Calculated properties

Calculations on Cu2CdGeSe3Te (Cm) (+1% strain along [010], no Poisson relaxation) with LDA yield an E_strain of 0.776 meV atom⁻¹ and a uniaxial stress (+ tensile, − compressive) of 1.033 GPa.
With PBEsol, we obtain for CuAu-ordered GaAlN2 (+1.12% [100]/[001] shear strain) an E_strain of 0.692 meV atom⁻¹ and a σ_shear of 1.814 GPa.